Calculated properties

At the r2SCAN+rVV10 level, KOH·4H2O [Cm, monoclinic] shows a density ρ of 1.82 g/cm3, an energy above the lowest-energy combination of other phases of 26 meV per atom and a cohesive energy per atom of 3.57 eV atom⁻¹. According to DFT (r2SCAN), InNbPt [P4/nmm, tetragonal] has a density ρ of 11.51 g/cm3, an energy above the lowest-energy combination of other phases of 231 meV per atom, a cohesive energy per atom of 5.16 eV atom⁻¹ and a DOS(EF) of 0.65 per eV per atom. At the r2SCAN+U+rVV10 level, Co2O6Te [C2/m, monoclinic] shows a density ρ of 6.04 g/cm3. At the r2SCAN+rVV10 level, PbSr3Te4 [Pm-3m, cubic] shows a density ρ of 5.60 g/cm3, an energy above the lowest-energy combination of other phases of 6 meV per atom and a cohesive energy per atom of 4.02 eV atom⁻¹. According to r2SCAN+U, AlMoO9P2 [P4/ncc, tetragonal] has a density ρ of 3.23 g/cm3 and an energy above the lowest-energy combination of other phases of -11 meV per atom. According to DFT (r2SCAN), AuFr3Sn4 [Pmmn, orthorhombic] has a density ρ of 6.09 g/cm3. According to DFT (r2SCAN), GdFeO3-type BiNiO3 has a density ρ of 9.37 g/cm3, an energy above the lowest-energy combination of other phases of 39 meV per atom, a cohesive energy per atom of 4.23 eV atom⁻¹ and a DOS(EF) of 0.20 per eV per atom. At the r2SCAN+U level, Mn2Na3O5 [P-1, triclinic] shows a density ρ of 4.13 g/cm3 and an energy above the lowest-energy combination of other phases of 45 meV per atom. According to DFT-PBE, Cs2HgTe2 [Pbam, orthorhombic] has a density ρ of 4.65 g/cm3, an energy above the lowest-energy combination of other phases of -66 meV per atom and a cohesive energy per atom of 2.09 eV atom⁻¹. At the DFT (r2SCAN) level, ClFYb [P4/nmm, tetragonal] shows a density ρ of 7.34 g/cm3, an energy above the lowest-energy combination of other phases of -45 meV per atom and a cohesive energy per atom of 4.78 eV atom⁻¹. According to DFT (r2SCAN), M-DyO4Ta has a density ρ of 9.22 g/cm3 and an energy above the lowest-energy combination of other phases of 5 meV per atom. According to r2SCAN+rVV10, AlF4H3O [C2/m, monoclinic] has a density ρ of 2.41 g/cm3, an energy above the lowest-energy combination of other phases of 13 meV per atom and a cohesive energy per atom of 4.39 eV atom⁻¹. According to DFT (r2SCAN), LiNdO2 [Cmcm, orthorhombic] has a density ρ of 5.71 g/cm3. At the DFT (r2SCAN) level, AsB3O6 [Pnn2, orthorhombic] shows a density ρ of 2.91 g/cm3, an energy above the lowest-energy combination of other phases of 122 meV per atom and a cohesive energy per atom of 5.95 eV atom⁻¹. At the DFT (r2SCAN) level, Al3OsSc2 [P6_3/mmc, hexagonal] (spin polarisation off) shows a density ρ of 5.84 g/cm3, a cohesive energy per atom of 5.17 eV atom⁻¹ and a DOS(EF) of 0.68 per eV per atom. According to DFT (r2SCAN), AgKTe [P4/nmm, tetragonal] has a density ρ of 4.97 g/cm3, an energy above the lowest-energy combination of other phases of 26 meV per atom and a cohesive energy per atom of 2.74 eV atom⁻¹. In experiments on WBe22 (Fd-3m), the density is 3.225 g/cm³ (X-ray density). At the DFT (r2SCAN) level, WBe22 [Fd-3m] shows a density ρ of 3.29 g/cm3, an energy above the lowest-energy combination of other phases of 19 meV per atom, a cohesive energy per atom of 4.02 eV atom⁻¹ and a DOS(EF) of 0.16 per eV per atom. According to r2SCAN+U, Cr3F12Li4 [P-1, triclinic] has a density ρ of 3.52 g/cm3 and an energy above the lowest-energy combination of other phases of 1 meV per atom. At the r2SCAN+rVV10 level, LiClO4·H2O [P1, triclinic] shows a density ρ of 1.85 g/cm3 and a cohesive energy per atom of 3.24 eV atom⁻¹. According to DFT (r2SCAN), RbBe4Sb3 [R-3m] has a density ρ of 4.47 g/cm3, an energy above the lowest-energy combination of other phases of 202 meV per atom, a cohesive energy per atom of 2.91 eV atom⁻¹ and a DOS(EF) of 0.07 per eV per atom. As measured, AgO (P21/c) has a density of 7.44 g/cm³ (298 K). According to DFT (r2SCAN), AgO [Pm-3n] has a density ρ of 7.91 g/cm3, an energy above the lowest-energy combination of other phases of 37 meV per atom, a cohesive energy per atom of 2.97 eV atom⁻¹ and a DOS(EF) of 0.66 per eV per atom. According to r2SCAN+rVV10, Cl4Cs6O [R-3c, rhombohedral] has a density ρ of 3.86 g/cm3, an energy above the lowest-energy combination of other phases of 7 meV per atom and a cohesive energy per atom of 3.19 eV atom⁻¹. At the r2SCAN+U level, MnO3Ra [P6_3/mmc, hexagonal] shows a density ρ of 7.54 g/cm3. According to DFT (r2SCAN), Nb6Ni8Be15 [Fm-3m] has a density ρ of 6.37 g/cm3, an energy above the lowest-energy combination of other phases of -62 meV per atom, a cohesive energy per atom of 4.98 eV atom⁻¹ and a DOS(EF) of 0.39 per eV per atom.